First-principles data

Q: What does r2SCAN with HSE06 band edges give for a Zn vacancy in zincospiroffite (Zn₂Te₃O₈) (in the growth regime where the defect forms most readily) (remark: further charges may be stable)?
A: The defect formation energy ΔH_D,q (q = +2, E_F = E_V) is 1.66 eV, the defect formation energy ΔH_D,q (q = +1, E_F = E_V) is 2.66 eV, the defect formation energy ΔH_D,q (q = 0, E_F = E_V) is 3.18 eV, the defect formation energy ΔH_D,q (q = -1, E_F = E_V) is 4.51 eV and the defect formation energy ΔH_D,q (q = -2, E_F = E_V) is 6.06 eV.

Q: What does r2SCAN+rVV10 give for the (001) surface plane of tetragonal MgCdGe₂As₄ (I4̄, no. 82) (half a layer of CdGe termination above 2 As, from the bulk band edges)?
A: The ionization energy is 5.0 eV.

Q: What does r2SCAN give for tetragonal zircon bismuth orthovanadate?
A: The ΔH_f is -2.1 eV per atom.

Task: estimate the r2SCAN+rVV10 result for the (101) surface plane of orthorhombic Y₂GaTe (Cmcm, no. 63) (Y₂GaTe termination above Y₂GaTe).
Answer: tensile surface stress τ averaged over in-plane directions 1.2 N/m